Calculated properties

[ωB97M-V/C-PCM//B3LYP-D4] Si–C bond cleavage in the SiC or SiCO cluster model Si(CH2SiH3)F2-CH2SiH3 by F⁻ in aqueous solution, 3 further explicit waters, etchant at 1 mol/L, associative path (remark: this method missed its lab check): ΔGRC relative to isolated reactants (T = 25 °C) = 39.1 kJ mol⁻¹, Gibbs free energy change at 25 °C from the separated reactants to transition state 1 (Si-F bond-forming step) = 42.6 kJ mol⁻¹, ΔGIM relative to the sum of the isolated reactants (adduct intermediate, T = 25 °C) = 15.7 kJ mol⁻¹, Gibbs energy of the second transition state relative to the separated reactants (Si-O forms, Si-C breaks and H transfer, 25 °C) = 151.0 kJ/mol, Gibbs free energy change from the separated reactants to the product complex at 25 °C = -82.9 kJ mol⁻¹
[r2SCAN-D4/SMD//B3LYP-D4] the aqueous oxidation of the Ge-Si bond of Ge(SiH3)(OH)2-SiH3 (a cluster model of SiGe) by H2SO5, 3 further explicit waters, etchant at 1 mol/L, its parts already together, multistep oxidation (remark: this method missed its lab check): ΔGRC relative to isolated reactants (T = 25 °C) = 0.2 kJ mol⁻¹, activation free energy ΔG‡ from the isolated reactants to TS1 at 25 °C (H transfer with formation of the Ge-O bond) = 33.2 kJ mol⁻¹, ΔGIM relative to the sum of the isolated reactants (adduct intermediate, T = 25 °C) = 6.5 kJ mol⁻¹, TS2 free energy at 25 °C referenced to infinitely separated reactants (Si-O bond making, Ge-Si and O-O bond breaking, H transfer) = 51.3 kJ mol⁻¹, Gibbs free energy change from the separated reactants to the product complex at 25 °C = -447.6 kJ mol⁻¹
[r2SCAN-D4/SMD//B3LYP-D4] rupture of the silicon–carbon bond of the low-k organosilicate model compound SiF3-CH3 by the F⁻ anion in an aqueous medium, 4 further explicit waters, etchant at 1 mol/L, associative path (remark: this method missed its lab check): ΔGRC relative to isolated reactants (T = 25 °C) = 31.0 kJ mol⁻¹, G(first intermediate, adduct) − G(separated reactants) at 25 °C = -4.8 kJ mol⁻¹, G(TS2) − ΣG(isolated reactants) for the Si–O bond-forming step at 25 °C = 16.5 kJ mol⁻¹, ΔG of the second intermediate vs. separated reactants (adduct, 25 °C) = 14.7 kJ mol⁻¹, Gibbs energy of the third transition state relative to the separated reactants (Si-C breaks and H transfer, 25 °C) = 103.1 kJ/mol, Gibbs free energy change from the separated reactants to the product complex at 25 °C = -110.9 kJ mol⁻¹
[r2SCAN-D4/SMD//B3LYP-D4] aqueous cleavage of the Si-Si bond of SiH3-SiH3 (a cluster model of silicon) by water (helped by NH3), 3 further explicit waters, etchant at 1 mol/L, associative path (remark: this method missed its lab check): ΔGRC relative to isolated reactants (T = 25 °C) = 28.9 kJ mol⁻¹, activation free energy ΔG‡ from the isolated reactants to TS1 at 25 °C (H transfer with formation of the Si-O bond) = 68.7 kJ mol⁻¹, G(first intermediate, adduct) − G(separated reactants) at 25 °C = 64.1 kJ mol⁻¹, ΔG_TS2 (Si-Si breaking, T = 25 °C, relative to the free reactants) = 83.0 kJ mol⁻¹, G_rel of intermediate 2 after bond scission and attachment of a new group to the center (25 °C, reference: separated reactants) = 59.0 kJ mol⁻¹, Gibbs free energy change at 25 °C from the isolated reactants to the third transition state (transfer of hydrogen) = 52.5 kJ mol⁻¹
[LC-ωPBE-D3(BJ)/SMD//B3LYP-D4] aqueous cleavage of the Si-Si bond of SiH3-SiH3 (a cluster model of silicon) by HF with HCl, 3 further explicit waters, etchant at 1 mol/L, its parts already together, direct path with no adduct (remark: this method missed its lab check): ΔGRC relative to isolated reactants (T = 25 °C) = 30.1 kJ mol⁻¹, Gibbs free energy of the transition state (Si–F formation, Si–Si cleavage and 2 H transfers) relative to the separated reactants at 25 °C = 123.8 kJ mol⁻¹, Gibbs free energy change from the separated reactants to the product complex at 25 °C = -55.0 kJ mol⁻¹
[r2SCAN-D4/SMD//B3LYP-D4] the aqueous cleavage of the Si-C bond of SiF3-CH(SiH3)2 (a cluster model of SiC or SiCO) by OH⁻, 3 further explicit waters, etchant at 1 mol/L, associative path (remark: this method missed its lab check): ΔGRC relative to isolated reactants (T = 25 °C) = 30.2 kJ mol⁻¹, G(first intermediate, adduct) − G(separated reactants) at 25 °C = -59.0 kJ mol⁻¹, Gibbs energy of the second transition state relative to the separated reactants (Si-C breaks, 25 °C) = 53.9 kJ/mol, G_rel of intermediate 2 after bond scission and attachment of a new group to the center (25 °C, reference: separated reactants) = 26.8 kJ mol⁻¹, Gibbs free energy change from the separated reactants to the product complex at 25 °C = -142.8 kJ mol⁻¹
[PBE0-D3(BJ)/SMD//B3LYP-D4] the aqueous cleavage of the Si-O bond of SiF3-OSi(OH)F2 (a cluster model of SiO2) by OH⁻, 3 further explicit waters, etchant at 1 mol/L, associative path (remark: this method missed its lab check): ΔGRC relative to isolated reactants (T = 25 °C) = -45.6 kJ mol⁻¹, G(first intermediate, adduct) − G(separated reactants) at 25 °C = -57.4 kJ mol⁻¹, Gibbs free energy change from the isolated reactants to the second transition state (involving 3 H transfers) at 25 °C = -55.8 kJ mol⁻¹, ΔG of the second intermediate vs. separated reactants (adduct, 25 °C) = -97.8 kJ mol⁻¹, G(TS3, Si-O forming) − G(separated reactants) at 25 °C = -61.7 kJ mol⁻¹, G(INT3, adduct) − G(separated reactants) at 25 °C = -66.0 kJ mol⁻¹
[PBE0-D3(BJ)/SMD//B3LYP-D4] reaction of the F⁻ anion with Si(CH2SiH3)(OH)2–NHSiH3 (model compound for SiCN) that cleaves the Si–N linkage in water, 3 further explicit waters, etchant at 1 mol/L, associative path (remark: this method missed its lab check): ΔGRC relative to isolated reactants (T = 25 °C) = 15.6 kJ mol⁻¹, Gibbs free energy change at 25 °C from the separated reactants to transition state 1 (Si-F bond-forming step) = 54.9 kJ mol⁻¹, G(first intermediate, adduct) − G(separated reactants) at 25 °C = 46.1 kJ mol⁻¹, free energy of the hydrogen-transfer transition state TS2 with respect to the isolated reactants at 25 °C = 77.0 kJ mol⁻¹, ΔG of the second intermediate vs. separated reactants (adduct, 25 °C) = 66.6 kJ mol⁻¹, Gibbs free energy change from the separated reactants to the product complex at 25 °C = 3.7 kJ mol⁻¹
[ωB97M-V/C-PCM//B3LYP-D4] the aqueous cleavage of the Si-O bond of Si(CH3)(OH)2-OSi(OH)3 (a cluster model of a low-k organosilicate) by water, 3 further explicit waters, in pure water, associative path (remark: this method missed its lab check): ΔGRC relative to isolated reactants (T = 25 °C) = 3.6 kJ mol⁻¹, ΔGIM relative to the sum of the isolated reactants (adduct intermediate, T = 25 °C) = 106.7 kJ mol⁻¹, Gibbs free energy change from the separated reactants to the product complex at 25 °C = 22.7 kJ mol⁻¹
[ωB97M-V/C-PCM//B3LYP-D4] the aqueous cleavage of the Si-C bond of Si(CH3)2(OH)-CH3 (a cluster model of a low-k organosilicate) by water, 3 further explicit waters, in pure water, dissociative path (remark: this method missed its lab check): ΔGRC relative to isolated reactants (T = 25 °C) = 15.4 kJ mol⁻¹, Gibbs energy of the first transition state relative to the separated reactants (Si-C breaks and 3 H transfers, 25 °C) = 213.1 kJ/mol, relative Gibbs free energy of the intermediate at 25 °C (bond broken and not replaced, separated reactants = 0) = 121.4 kJ mol⁻¹, Gibbs free energy change from the separated reactants to the product complex at 25 °C = -85.1 kJ mol⁻¹
[ωB97M-V/SMD//B3LYP-D4] the aqueous cleavage of the Ge-O bond of Ge(OH)3-OGeH3 (a cluster model of GeO2) by OH⁻, 3 further explicit waters, etchant at 1 mol/L, associative path (remark: this method missed its lab check): ΔGRC relative to isolated reactants (T = 25 °C) = -5.0 kJ mol⁻¹, activation free energy ΔG‡ from the isolated reactants to TS1 at 25 °C (H transfer with formation of the Ge-O bond) = 28.3 kJ mol⁻¹, ΔGIM relative to the sum of the isolated reactants (adduct intermediate, T = 25 °C) = -12.2 kJ mol⁻¹, G_rel(TS2) at 25 °C (Ge–O bond rupture, isolated reactants = 0) = 27.0 kJ mol⁻¹, Gibbs free energy change from the separated reactants to the product complex at 25 °C = 2.8 kJ mol⁻¹
[r2SCAN-D4/SMD//B3LYP-D4] aqueous cleavage of the Si-O bond of Si(CH3)3-OSi(OH)3 (a cluster model of a silylated oxide or low-k film) by water (helped by F⁻), 3 further explicit waters, etchant at 1 mol/L, direct path with no adduct (remark: this method missed its lab check): ΔGRC relative to isolated reactants (T = 25 °C) = 1.4 kJ mol⁻¹, Gibbs energy of the transition state relative to the separated reactants (Si-O forms, Si-O breaks and H transfer, 25 °C) = 109.4 kJ/mol, Gibbs free energy change from the separated reactants to the product complex at 25 °C = 12.4 kJ mol⁻¹